Calculations on a surface Hf atom (bonded to 6 O, and to N of the adsorbate; 1.8 Å below the adsorbate-free surface's top heavy atom; one of 2 alike) beside the adsorbed product of the step O-H* + HfCp(NMe2)3 → O-Hf(NMe2)3* + CpH on hydroxylated monoclinic HfO₂ (1̄11) facet with 2.3 terminal OH and 2.3 μ-OH groups per nm² (adsorbed at an areal density of 0.76/nm²) with PBEsol ΔSCF on r2SCAN+rVV10 geometries (remark: its lab check passed, but had no case like this; its calibration, in a metal, may not carry over; the product may have lower forms; less sure for a transition metal in a compound) yield an EB(Hf 4f7/2) (adsorbate-free surface E_vac = 0, calibrated to one experimental line) of 20.92 eV.